Tl3BaMn2F9 [P-3m1] by r2SCAN+U -> sizes of spin moments (with spin-orbit coupling, Mn) 4.18 μB
V2WBr12 [C2/m] by r2SCAN+U+rVV10 -> sizes of spin moments (with spin-orbit coupling, V) 1.86 μB, net spin moment (with spin-orbit coupling) 4.00 μB per formula unit
CuSbAsO6 [C2/c] by r²SCAN -> sizes of spin moments (with spin-orbit coupling, Cu) 0.71 μB
CaInPuBr6 [P-31c] by r2SCAN+rVV10 -> sizes of spin moments (with spin-orbit coupling, Pu) 4.64 μB, net spin moment (with spin-orbit coupling) 4.86 μB per formula unit